Computed values

* ZnS (space group P63mc), wurtzite structure, in tension along [10-10], other stresses relaxed: DFT (r2SCAN) true stress in tension at 1% strain 0.96 GPa, true stress in tension at 2.5% strain 2.42 GPa, true stress in tension at 5% strain 4.76 GPa, true stress in tension at 7.5% strain 7.04 GPa, true stress in tension at 10% strain 9.10 GPa, true stress in tension at 12.5% strain 10.9 GPa
* Co (space group No. 194), tensile axis ∥ [0001], all other σij = 0: RPBE (remark: past the first instability in PBEsol) true stress in tension at 12.5% strain 26.6 GPa, true stress in tension at 15% strain 29.0 GPa, true stress in tension at 17.5% strain 30.7 GPa, true stress in tension at 20% strain 31.6 GPa, true stress in tension at 22.5% strain 32.2 GPa, true stress in tension at 25% strain 32.4 GPa
* Rh (space group No. 225), strained along the (110) plane normal, no lateral cell relaxation: DFT (PBEsol) (remark: past the first instability in r2SCAN) true stress in tension at 12% strain 34.7 GPa, true stress in tension at 15% strain 37.0 GPa, true stress in tension at 18% strain 37.9 GPa, true stress in tension at 21% strain 37.9 GPa, true stress in tension at 24% strain 37.7 GPa, true stress in tension at 27% strain 37.7 GPa
* aluminum arsenide AlAs (space group No. 216), tensile axis ∥ [210], all other σij = 0: DFT (PBEsol) true stress in tension at 15% strain 11.8 GPa, true stress in tension at 17.5% strain 12.9 GPa, true stress in tension at 20% strain 13.5 GPa, true stress in tension at 21% strain 13.6 GPa, true stress in tension at 21.8% strain 13.6 GPa, true stress in tension at 22.5% strain 13.4 GPa
* Sn (space group No. 141), β-tin-type (A5) structure, tensile loading along [001] with all remaining stresses relaxed to zero: RPBE (remark: past the first instability in r2SCAN) true stress in tension at 5% strain 2.21 GPa, true stress in tension at 7.5% strain 2.82 GPa, true stress in tension at 10% strain 3.19 GPa, true stress in tension at 12.5% strain 3.44 GPa, true stress in tension at 15% strain 3.51 GPa, true stress in tension at 17.5% strain 3.46 GPa
* titanium silicide Ti5Si3 (space group No. 193), structure type Mn5Si3, tensile axis ∥ [10-10], other σij = 0: DFT (r2SCAN) (remark: past the first instability in r2SCAN) true stress in tension at 20% strain 29.4 GPa, true stress in tension at 22.5% strain 30.5 GPa, true stress in tension at 25% strain 31.0 GPa, true stress in tension at 27.5% strain 31.0 GPa, true stress in tension at 30% strain 20.1 GPa
* Ru (space group No. 194), ordered substitutional alloy with Mg occupying 1/16 of the Ru sites, P-6m2 Ru15Mg cell, zero net charge, [0001] tensile loading, transverse and shear stresses relaxed: DFT (r2SCAN) (remark: run without spin, though a magnetic state lies lower at the highest stress) true stress in tension at 15% strain 30.9 GPa, true stress in tension at 17.5% strain 30.3 GPa, true stress in tension at 20% strain 29.0 GPa
* W (space group No. 229), ordered substitutional alloy with Bi occupying 1/16 of the W sites, neutral W15Bi supercell, space group Pm-3m, uniaxial tension along [100], transverse stresses relaxed: DFT (r2SCAN) true stress in tension at 1% strain 3.16 GPa, true stress in tension at 2.5% strain 7.45 GPa, true stress in tension at 5% strain 13.5 GPa, true stress in tension at 7.5% strain 18.2 GPa, true stress in tension at 10% strain 21.1 GPa, true stress in tension at 12.5% strain 22.6 GPa
* beryllium oxide BeO (space group No. 186), wurtzite phase, under uniaxial tensile stress in the [2-1-10] direction: DFT (r2SCAN) true stress in tension at 15% strain 38.7 GPa, true stress in tension at 17.5% strain 41.6 GPa, true stress in tension at 20% strain 43.7 GPa
* NiAl3 intermetallic (space group No. 62), cementite-type, c < a < b, relaxed uniaxial tension along [010]: RPBE (remark: past the first instability in r2SCAN) true stress in tension at 12.5% strain 12.2 GPa, true stress in tension at 13.2% strain 12.4 GPa, true stress in tension at 13.5% strain 12.3 GPa, true stress in tension at 13.8% strain 12.2 GPa, true stress in tension at 14.1% strain 12.0 GPa, true stress in tension at 14.4% strain 11.7 GPa
* titanium nitride TiN (space group No. 225), ordered substitutional alloy with F occupying 1/8 of the N sites, neutral Ti8N7F cell of symmetry Fm-3m, in tension along [100], other stresses relaxed: DFT (r2SCAN) true stress in tension at 1% strain 4.43 GPa, true stress in tension at 2.5% strain 10.1 GPa, true stress in tension at 5% strain 17.4 GPa, true stress in tension at 7.5% strain 22.6 GPa, true stress in tension at 10% strain 25.6 GPa, true stress in tension at 12.5% strain 26.3 GPa
* RuAl intermetallic (space group No. 221), tensile axis ∥ [210], all other σij = 0: DFT (PBEsol) true stress in tension at 1% strain 2.65 GPa, true stress in tension at 2.5% strain 6.40 GPa, true stress in tension at 5% strain 12.0 GPa, true stress in tension at 7.5% strain 16.9 GPa, true stress in tension at 10% strain 21.0 GPa, true stress in tension at 12.5% strain 24.4 GPa